Computed values

Task: estimate the optB86b-vdW on r2SCAN geometries result for Au_{i} in trigonal V2N (divanadium nitride) [P-31m] (remark: not checked against measurements).
Answer: dissolution energy of Au, referenced to bulk Au 5.97 eV

Q: What does r2SCAN on HSE06 geometries give for Pd on Ga's site in zinc-blende GaAs [F-43m] (charge -1, spin 1, about C3v symmetry, nucleus: Ga with 4 As at 2.41 to 2.47 Å, 3.95 Å from the atom with the most spin, mean of 3 alike) (remark: the ground state is unsure; sensitive to the k-mesh; the isotropic part lacks core polarization; in a test radical the isotropic part was over 25% off the all-electron value)?
A: The gallium-69 contact hyperfine constant is 30.3 MHz and the Ga-69 dipolar hyperfine constant A_dip (A∥ = A_iso + 2A_dip) is 2.21 MHz.

Task: estimate the RPBE//r2SCAN+rVV10 result for the reaction O(surface) + 2 HF(g) → 2 F(surface) + H2O(g) on rearranged form of fluorinated hexagonal La2O3(0001), with F, after replacing 2.5 O per nm² by 2 F each (surface area of 1.20 nm² per cell) (remark: not checked against measurements; a rebuilt layer, which a real surface needn't reach).
Answer: average reaction energy from zero to this coverage -1.60 eV and incremental reaction energy, averaged from 1.7 per nm² up to this coverage -1.91 eV

Task: estimate the transition-state theory on RPBE with r2SCAN+rVV10's prefactor result for a single Au adatom on Al(110) (remark: the same calculation in r2SCAN+rVV10 missed its lab check on barriers).
Answer: site-to-site jump frequency per path along the easiest direction at 25 °C 790 s⁻¹, site-to-site jump frequency per path along the easiest direction at 100 °C 62000 s⁻¹, site-to-site jump frequency per path along the easiest direction at 250 °C 9.1e+06 s⁻¹ and site-to-site jump frequency per path along the easiest direction at 400 °C 1.4e+08 s⁻¹

Task: estimate the LDA + Kubo-Greenwood on PBEsol geometries result for randomly placed Mg atoms on Cu sites in Cu [Fm-3m] (12.0 per 100 lattice sites, atoms at rest, averaged over directions).
Answer: electrical resistivity in the T → 0 limit 6.0 uOhm cm and ratio of residual resistivity ρ0 to defect content 0.50 μΩ cm per % of sites

Task: estimate the PBE0-D3(BJ)/SMD//B3LYP-D4 with 12 explicit outer waters result for the ligand substitution [Cr(H2PO4)(H2O)5]²⁺ + H2PO4⁻ ⇄ [Cr(H2PO4)2(H2O)4]⁺ + H2O in aqueous medium (ligand, in any protonation state: phosphate) (remark: the same calculation in ωB97M-V/SMD missed its lab check; the method's mean absolute error on like measurements is 3.3 log units).
Answer: log K for binding at 25 °C 2.5

Task: estimate the r²SCAN result for an O atom (bonded to 3 In; 3.76 Å from the defect) at interstitial H (charge +1; as a hydroxyl; nearest metals In at 2.6 Å, In at 2.8 Å, In at 2.9 Å, In at 2.9 Å and In at 3.1 Å) in amorphous indium-zinc oxide (5:1 In:Zn) (remark: such values missed their lab check; a learned potential made the glass).
Answer: C_Q(¹⁷O) 4.75 MHz and quadrupole asymmetry parameter η 0.41

Q: What does r²SCAN give for interstitial O next to a vacancy of Zr in ZrSi [Cmcm]?
A: The ΔV_rel, 192-site supercell is 1.8 Å³, the d_min(defect–Si) is 1.79 Å, the separation between the O defect and the vacancy center is 1.87 Å and the QTAIM charge of the O defect atom is -1.50 e.

Task: estimate the r2SCAN+rVV10 on r2SCAN geometries result for cleavage on the (11-20) plane of TaN [P-62m] (ε-phase structure, cut between atomic planes 1.58 Å apart, with N outermost on one side and Ta on the other) (remark: not checked against measurements; may depend on the slab's thickness; r2SCAN probably overstates the clean faces' magnetism; the clean faces are a reconstruction, which may need heat to form).
Answer: ideal work of separation to form two surfaces relaxed with (1×1) periodicity 5.67 J/m²

Q: What does optB86b-vdW give for a HfSSe-GaSe heterobilayer in AbbA CbA stacking with HfSSe uppermost, its Se atoms at the interface, Hf in the middle and S outermost (site order bottom to top, uppercase = anion, coherently strained layers) (remark: not checked against measurements; sensitive to the choice of valence shells)?
A: The E − E(AbbA BaC) is -14.20 meV per unit cell and the perpendicular distance between facing atomic planes of neighbouring layers is 3.105 Å.

Task: estimate the LAK on r2SCAN geometries result for BP (F-43m) at 3.12% O occupancy of the P site (1.3×10²¹ O atoms per cm³) (ordered doping, neutral 3m-symmetry centers, lattice parameters constrained to undoped r2SCAN values, excluding spin-orbit coupling) (remark: not checked against measurements).
Answer: VBM energy of the doped crystal relative to the pristine VBM, after alignment at the host cores -0.117 eV, retained spectral weight at the valence band maximum (VBM) 84 %, VBM weight on O 1.9 %, VBM exchange splitting ΔEex (minority − majority) 0.051 eV, EC(doped) − EC(undoped) with the host cores aligned 0.059 eV and fraction of spectral weight preserved at the conduction band edge 85 %

Task: estimate the r2SCAN molecular dynamics result for the recoil ejection of Mo from the surface of bare Mo(100) (kick along the outward normal to the Mo atom, which has 9 Mo-Mo bonds to the surface and is outermost, 0.79 nm² cell at 0 K, one trajectory after a recoil of 6.766 eV).
Answer: peak retarding force on the recoiling molybdenum atom 3.39 eV/Å, outward z-displacement of Mo at max. force 0.46 Å, polar angle of the outgoing velocity as the Mo comes free 29 degrees, E_kin,∥(Mo) on clearing the surface 0.10 eV, kinetic energy of the substrate when Mo clears the surface 0.27 eV and maximum substrate atom displacement at the moment of Mo escape 0.30 Å